Calculated properties

Crystal; Symmetry; System; Theory; Remark; Superconducting transition temperature at a doping of 0.1 holes per atom [K]; Critical temperature for superconductivity in anisotropic theory under p-type doping of 0.1 holes per atom [K]; Electron-phonon coupling strength at a hole concentration of 0.1 per atom; ω_log at 0.1 holes/atom [meV]
arsenopyrite-type RhP2; P21/c, no. 14; carriers: holes, per-atom: 0.1; DFT-PBEsol; -; 7.6; 8.3; 0.69; 20.7
NaMo3Tc3Te3Se5; R3, no. 146; carriers: holes, per-atom: 0.1; DFT-PBEsol; -; 30.1; 26.6; 3.19; 9.8
Sr4SnTe5; C2/m; carriers: holes, per-atom: 0.1; DFT-PBEsol; -; 12.2; 12.0; 2.08; 6.2
BeAsP; Pna21; carriers: holes, per-atom: 0.1; DFT-PBEsol; the doped crystal may be unstable; 28.2; 29.1; 1.41; 19.5